DFT results

the reaction Mo((CH3)3CN)2Cl2* → Mo((CH3)3CN)Cl2* + (CH3)3CN* on Mo(110) precovered with 9.1 CO per nm² (A = 1.75 nm²) was studied in r2SCAN+rVV10//rev-vdW-DF2 (remark: the same calculation in rev-vdW-DF2 missed its lab check on clean surfaces' barriers; the barrier may be far too high, as the path may not begin at the reactant's lowest pose; the surface itself rearranges; the layer rearranges into a higher form than its reference, and a lower one may exist; the clean surface was searched harder than the layer; only an estimate, as no saddle converged), where its ΔΔE_TS (covered − clean, each vs. gas phase) equals 4.44 eV.
A defect pair of a tantalum atom occupying a zirconium lattice site and a hydrogen interstitial defect in monoclinic zirconium oxide in P21/c, #14 (charge +1, spin 1/2, about C1 symmetry, nucleus: Zr with 7 O at 2.05 to 2.28 Å, 3.43 Å from the atom with the most spin) was studied in HSE (remark: hardly checked against measurements for such a metal; this charge is never the stable one; the isotropic part is numerically unsure by about 3 MHz; the isotropic part lacks core polarization), where its A(⁹¹Zr) principal value (smallest in magnitude) equals -3.84 MHz, its A(⁹¹Zr) principal value (middle in magnitude) equals -4.44 MHz and its largest-magnitude principal value of the ⁹¹Zr hyperfine tensor equals -5.07 MHz.
the gas-phase abstraction reaction between Al(N(CH3)2)3 and bromine atoms producing Al(CH3NCH2)(N(CH3)2)2 plus HBr was studied in ωB97X-D3(BJ), where its entropy of reaction at 298 K and 1 bar equals 46.1 J/(mol K) and its change in zero-point energy on reaction equals -20.5 kJ/mol.
Within r2SCAN+rVV10, a top Sr atom (originally bonded to 7 F) carrying 2 Br (the surface has 2 F fewer) on SrF2 (111) surface (cell area 1.29 nm²) (remark: a state may be metastable) is found to have a Bader charge on Sr of 1.67 e, a combined Bader charge of the ligands of -1.61 e, a Δz(Sr), outward positive of 0.03 Å, a bond length from the Sr atom to its nearest bonded surface atom of 2.42 Å and a number of remaining Sr–surface bonds of 5.
Within GGA-PBEsol, diffusion of the pair of substitutional Sb and a vacancy on Si sites along the Σ5 (310)[001] symmetric tilt grain boundary in fluorite CoSi2 (remark: not checked against measurements; a lower path may exist) is found to have an activation energy for migration along [001] of 2.33 eV, an activation energy for migration along [1-30] of 2.41 eV, a lowest activation energy for migration along the boundary minus that in the bulk of 0.70 eV and a migration barrier in the easiest direction minus the bulk's, plus the segregation energy of -1.56 eV.
Within PBEsol ΔSCF on r2SCAN+rVV10 geometries, an O atom (bonded to C, and to Hf of the surface; accepting an H bond from O) of intact adsorbed hexafluoroacetylacetone (enol) on aminated monoclinic HfO2(001) (bridging NH2: 3.8 nm⁻², bridging OH: 3.8 nm⁻²) (adsorbate coverage of 0.95 per nm²) (remark: not checked against measurements; the surface is metastable, as it has a lower form; at best metastable, as a reacted form is lower; a bond of the surface opens) is found to have a ΔEB(O 1s) vs. O bonded to C in gas-phase Hhfac of -3.44 eV.
A defect pair of a substitutional boron dopant and a substitutional beryllium dopant in cubic diamond (carbon) (charge 0, spin 1/2, about Cs symmetry, nucleus: Be with 3 C at 1.60 to 1.68 Å and 1 B at 2.03 Å, part of the defect, 1.68 Å from the atom with the most spin) was studied in PBEsol on HSE06 geometries (remark: probably depends on the cell's size), where its isotropic hyperfine coupling constant for ⁹Be equals 0.66 MHz, its ⁹Be anisotropic hyperfine parameter b (A∥ = a + 2b) equals -2.52 MHz, its CQ(⁹Be) equals 2.75 MHz and its spin-up minus spin-down electron count in the atom's Voronoi cell equals 0.072 electrons.
Interstitial H at the core of the pure-edge Lomer dislocation with Ga core atoms in gallium(III) arsenide in F-43m, #216 (Burgers vector 1/2⟨110⟩, line along ⟨110⟩, glide plane (001), core structure: 5/7 ring, one defect per 16.0 Å of line) was studied in r²SCAN (remark: this method missed its lab check in Si; includes the potential of a charged line, which depends on the cell; the crystal between the cell's cores is strongly sheared), where its binding energy to the dislocation (positive = attractive) at a Fermi level 0.24 eV above the VBM equals 1.59 eV and its binding energy to the dislocation (positive = attractive) at a Fermi level 0.37 eV above the VBM equals 1.59 eV.